{"formula": "(100)-oriented PtNi₃ surface", "sg": "C2/m, No. 12", "case": "4.2 Å film", "xc": "GGA-PBEsol", "net magnetic moment μ [μB/atom]": 0.67}
{"formula": "Co2CuAl", "case": "(001) film, about 8 Å thick (on the ordered crystal's own axes)", "xc": "r²SCAN", "net magnetic moment μ [μB/atom]": 0.82}
{"formula": "VTaO₄", "sg": "Cmmm, No. 65", "xc": "GGA-PBEsol", "net magnetic moment μ [μB/atom]": 0.33}
{"formula": "(111)-oriented L12 MnPt₃ surface", "sg": "Pm-3m, No. 221", "case": "4.5 Å film", "xc": "LDA (VWN)", "remark": "doubtful", "net magnetic moment μ [μB/atom]": 1.14}
{"formula": "MnNiP", "sg": "Pnma", "case": "(010) surface, 6.9 Å film", "xc": "GGA-PBE", "net magnetic moment μ [μB/atom]": 1.04}
{"formula": "Fe₃MnPtNi", "sg": "P4mm, No. 99", "xc": "LDA", "remark": "doubtful", "net magnetic moment μ [μB/atom]": 1.01}
{"formula": "(100)-oriented rutile vanadium dioxide surface", "sg": "P4₂/mnm, No. 136", "case": "4.5 Å film", "xc": "GGA-PBEsol", "net magnetic moment μ [μB/atom]": 0.33}
{"formula": "H₂NiO₂", "sg": "P-3m1, No. 164", "case": "isolated sheet, 1 layer", "xc": "PW91", "net magnetic moment μ [μB/atom]": 0.40}
{"formula": "HfTaRu2O8", "sg": "C2/m", "xc": "LAK", "net magnetic moment μ [μB/atom]": 0.25}
{"formula": "MnP", "case": "(100) film, about 10 Å thick, with As for the outermost P", "xc": "r²SCAN", "net magnetic moment μ [μB/atom]": 1.15}
{"formula": "NiTiO2Br2", "sg": "Pmm2", "case": "sheet, 1 layer", "xc": "LDA+U", "net magnetic moment μ [μB/atom]": 0.33}
{"formula": "FeNiB", "sg": "Fmmm", "case": "(110) surface, 3.6 Å film", "xc": "GGA-PBEsol", "net magnetic moment μ [μB/atom]": 0.81}